Computed values

[r2SCAN] beta-quartz silica, +2% uniaxial deformation along [0001]: ⟨ε⊥⟩ = -0.827 %
[PBE] ordered Mg₀.₇₅Zn₀.₂₅O (R-3m), -0.5% uniaxial deformation along [0001] (remark: doubtful): ⟨ε⊥⟩ = 0.086 %
[PBEsol] Mg2Cd3Zn3O8 (P3m1), -2.4% uniaxial strain along [0001]: ⟨ε⊥⟩ = 0.977 %
[r2SCAN] Co₄HfZrSi₄ (P4/mmm), +3.6% uniaxial deformation along [110]: ⟨ε⊥⟩ = -0.816 %
[PBEsol] LiNbO2 (P63/mmc), -2.4% uniaxial strain along [0001]: ⟨ε⊥⟩ = 0.209 %
[LDA] ordered In₀.₅Ga₀.₅P (P3m1), +1.6% uniaxial deformation along [0001]: ⟨ε⊥⟩ = -0.326 %
[PBEsol] Cd5SeTe4 (I4/mmm), -1% uniaxial strain along [110]: ⟨ε⊥⟩ = 0.253 %
[r2SCAN] TaNb₄CrN₆ (P3m1), +0.8% uniaxial deformation along [11-20]: ⟨ε⊥⟩ = -0.163 %
[PBE] Li₂MnFeO₄ (I-4m2), -1% uniaxial deformation along [110]: ⟨ε⊥⟩ = 0.230 %
[PBEsol] Cr₄MnFeB₄ (P4/m), +0.75% uniaxial deformation along [001]: ⟨ε⊥⟩ = -0.212 %
[PBE] Ti2VCN2 (P-3m1), +0.8% uniaxial strain along [0001] (remark: doubtful): ⟨ε⊥⟩ = -0.194 %
[PBE] AuCuSnBi (P2/m), +1.6% uniaxial deformation along [010] (remark: doubtful): ⟨ε⊥⟩ = -0.597 %
[PBE] B₂NAs (P-4m2), -1% uniaxial deformation along [001]: ⟨ε⊥⟩ = 0.216 %
[PBE] HgSiNP (P3m1), -0.75% uniaxial deformation along [11-20]: ⟨ε⊥⟩ = 0.177 %
[PBE] LaAlO3 (I4/mcm), -1.5% uniaxial strain along [001]: ⟨ε⊥⟩ = 0.441 %
[PBEsol] Pt₃In₂ (P6₃/mmc), -2.25% uniaxial deformation along [0001]: ⟨ε⊥⟩ = 0.424 %
[PBE+D3(BJ)] WSSe (P-3m1), +1.5% uniaxial strain along [11-20]: ⟨ε⊥⟩ = -0.258 %
[PBEsol] Nb₂CN (P3m1), +2.4% uniaxial deformation along [1-100]: ⟨ε⊥⟩ = -1.035 %
[PBE+D3(BJ)] AuSbS2 (P4mm), +2.4% uniaxial strain along [110]: ⟨ε⊥⟩ = -0.789 %
[r2SCAN] PbCdSeTe (R3m), -0.8% uniaxial deformation along [0001]: ⟨ε⊥⟩ = 0.262 %
[PBEsol] strontium subnitride (R-3m), +1.6% uniaxial deformation along [0001]: ⟨ε⊥⟩ = -0.063 %
[PBE] Ba₃SnTi₂O₉ (P4/mmm), -1.6% uniaxial deformation along [001]: ⟨ε⊥⟩ = 0.433 %
[PBEsol] HgZnSSe (R3m), -1.2% uniaxial strain along [0001]: ⟨ε⊥⟩ = 0.425 %
[PBE+D3(BJ)] ordered MoS₁.₅Se₀.₅ (P3m1), +1% uniaxial deformation along [11-20]: ⟨ε⊥⟩ = -0.185 %
[PBEsol] CuZr (Pm-3m), +0.8% uniaxial strain along [110] (remark: doubtful): ⟨ε⊥⟩ = -0.397 %
[PBE] TaSiC2 (P63mc), +3% uniaxial strain along [1-100]: ⟨ε⊥⟩ = -0.634 %
[PBE+D3(BJ)] ScBP₂ (P-3m1), +1.5% uniaxial deformation along [0001]: ⟨ε⊥⟩ = -0.311 %
[PBE] GaAl₂B₂N₅ (R3m), -3.6% uniaxial deformation along [0001]: ⟨ε⊥⟩ = 0.699 %
[PBE] ordered In₀.₅Al₀.₅N (R3m), +1.6% uniaxial deformation along [0001]: ⟨ε⊥⟩ = -0.344 %
[PBE] Ta₃Ru₅B₂ (P4/mbm), -3.6% uniaxial deformation along [110]: ⟨ε⊥⟩ = 1.051 %
[PBE] NbMoCo₆ (P-6m2), -2.4% uniaxial deformation along [11-20]: ⟨ε⊥⟩ = 0.666 %
[PBE] rhombohedral aluminum carbide, -2% uniaxial deformation along [0001]: ⟨ε⊥⟩ = 0.258 %